Calculations on Zr5Ni2Pt (space group P-4m2) with r²SCAN yield a density of electronic states g(E) within roughly 0.4 eV on either side of the Fermi level of 0.839 states/eV per atom.

Calculations on a (110) slab of Zr2Pt2GaBi (space group I-42d) (film thickness 4.5 Å) with HSEsol+SOC (remark: doubtful: it includes the strain energy of another functional's geometry) yield a surface energy γ of 1.72 J m-2.

With PBEsol, we obtain for Sc3Te4 (space group Cmmm) a density of electronic states g(E) within roughly 0.4 eV on either side of the Fermi level of 0.383 states/eV per atom.

With LDA, we obtain for RuS (space group P4/nmm) (remark: doubtful: it includes the strain energy of another functional's geometry) a heat of formation of -0.46 eV per atom.

With PBEsol, we obtain for Sc2Ti6AsP3 (space group Amm2) a density of electronic states g(E) within roughly 0.4 eV on either side of the Fermi level of 0.757 states/eV per atom and an enthalpy of mixing ΔH_mix from the I4mm end members ScTi3As2 and ScTi3P2 of 2.924 meV atom⁻¹.

With HISS, we obtain for Cu3Au-type Ni3In (remark: doubtful: the run may have ended in a false, metastable or unconverged electronic or spin state) a magnetic moment per atom of 0.34 μB per atom.

With HSE06, we obtain for Mg incorporated on the Pd sublattice in B2 PdAl (site fraction 1/16) a density of electronic states g(E) within roughly 0.4 eV on either side of the Fermi level of 0.269 states/eV per atom.

Calculations on a sheet of Pt3Sn2SeS9 (space group Cm) (2 layers) with r²SCAN+D3(BJ) (remark: doubtful) yield an E_vac − E_CBM of 4.88 eV.

Calculations on a (11-20) slab of Co3Al4 (space group R3m) (film thickness 5.4 Å) with WC (remark: doubtful: it includes the strain energy of another functional's geometry) yield a surface energy γ of 1.78 J m-2.

Calculations on Sc2HfN2 (space group R-3m) with r²SCAN yield a density of electronic states g(E) within roughly 0.4 eV on either side of the Fermi level of 0.526 states/eV per atom.

Calculations on the (110) surface of AgCu2Al (space group P4mm) (4.3 Å film) with GAM yield an E_vac − E_F of 4.42 eV.

With PBEsol, we obtain for the (11-20) surface of Rh2Co3Ni (space group P3m1) (7.7 Å film) a density of electronic states g(E) within roughly 0.2 eV on either side of the Fermi level of 1.462 states/eV per atom, a spin polarization near E_F of -35.54 % and a maximum local spin moment of 1.979 μB.

With PET-MAD-S 1.6 (machine-learned potential), we obtain for Al4N3P (space group P3m1) a heat of formation of -1.18 eV per atom.

Calculations on neutral Mg on the Ga site (site 1 of 2) in MgZrGa6 (space group P4/mmm) (pure-element reservoirs, 32-atom supercell) with MACE-MPA-0 (machine-learned potential) yield a formation energy of 0.05 eV.

Calculations on Zr3Mn3Ge2Si (space group P-62m) with r²SCAN (remark: doubtful) yield a Hill-averaged shear modulus G_H of 83.95 GPa, a VRH Young's modulus of 205.2 GPa, an elastic stiffness constant C11 of 219.4 GPa, an elastic stiffness constant C12 of 57.89 GPa, an elastic stiffness constant C13 of 87.14 GPa and an elastic stiffness constant C33 of 206.1 GPa.

Calculations on a (100) slab of rubidium tin trichloride (space group P2_1/m) (film thickness 11.0 Å) with HSEsol yield a computed smallest direct gap of 4.282 eV.

Calculations on a neutral Ti vacancy (site 2 of 3) in NbTi3O8 (space group Pmm2) (pure-element reservoirs, 24-atom supercell) with rev-vdW-DF2 (remark: doubtful: it includes the strain energy of another functional's geometry) yield a formation energy of 10.81 eV.

Calculations on a neutral N vacancy in Ga2Al2NP3 (space group R3m) (supercell of 32 atoms) with r²SCAN yield a greatest distance moved by any host atom of 0.769 angstrom.

With PBEsol, we obtain for a (10-10) slab of La6GaSb2 (space group P-62m) (film thickness 7.4 Å) a surface energy γ of 0.99 J m-2.

With r²SCAN, we obtain for Ag incorporated on the Cd sublattice (site 4 of 4) in Cd4ZnS4Se (space group Imm2) (site fraction 1/12) a unit-cell edge length a of 4.077 angstrom, a cell parameter along the b axis of 4.069 angstrom, a unit cell dimension c of 29.65 angstrom, a mean dopant-site bond length (CN = 4) of 2.520 angstrom and a volumetric strain based on volume per atom of -0.657 %.

With r²SCAN, we obtain for a (10-10) film of La2Ir (around 11 Å in thickness) a density of electronic states g(E) within roughly 0.2 eV on either side of the Fermi level of 0.927 states/eV per atom.

With LDA, we obtain for a neutral Te vacancy (site 7 of 9) in a sheet of Bi3InSb2Te9 (supercell of 30 atoms) an ionization energy of 5.02 eV.

With r²SCAN, we obtain for a (110) slab of Zr5Fe4Rh (space group P4/mmm) (film thickness 8.9 Å) a surface energy γ of 1.83 J m-2.

Calculations on a (101) slab of Cs2Ga3 (space group I4/mmm) (film thickness 17.3 Å) with r²SCAN yield an average distance from each atom to its closest neighbor of 3.047 angstrom, a slab thickness between the outermost nuclei of 17.23 angstrom and a minimum distance between any two atoms of 2.535 angstrom.

With HSE06, we obtain for a neutral Sn vacancy in AgSnF6 (space group P-1) (supercell of 32 atoms) a density of electronic states g(E) within roughly 0.4 eV on either side of the Fermi level of 0.001 states/eV per atom.

Calculations on F incorporated on the O sublattice (site 6 of 7) in K3Na3Nb8P5O35 (space group R32) (site fraction 1/35) with PBEsol yield a density of electronic states g(E) within roughly 0.4 eV on either side of the Fermi level of 0.171 states/eV per atom.

Calculations on Ir2NiGa (space group Fm-3m) with PBEsol yield a density of electronic states g(E) within roughly 0.4 eV on either side of the Fermi level of 1.004 states/eV per atom, a spin polarization near E_F of -18.36 % and a maximum local spin moment of 0.740 μB.

With r²SCAN, we obtain for the (001) surface of AgInBi (space group Immm) (5.9 Å film) a density of electronic states g(E) within roughly 0.2 eV on either side of the Fermi level of 0.717 states/eV per atom.

With r²SCAN+SOC, we obtain for MgSc2Hf (space group R-3m) a density of electronic states g(E) within roughly 0.2 eV on either side of the Fermi level of 1.193 states/eV per atom and an average band velocity magnitude at E_F of 1.801 10⁵ m/s.

With PBEsol, we obtain for a neutral Zr vacancy in Hf3ZrC4 (space group P4/mmm) (supercell of 32 atoms) a density of electronic states g(E) within roughly 0.4 eV on either side of the Fermi level of 0.244 states/eV per atom.

Calculations on a (110) slab of Fe3RhCo2 (space group P4/mmm) (film thickness 4.0 Å) with r²SCAN yield a magnetic moment per atom of 2.30 μB per atom.

With HISS, we obtain for a sheet of TaWO4 (space group Cm) (2-layer slab) a computed E_g of 0.00 eV.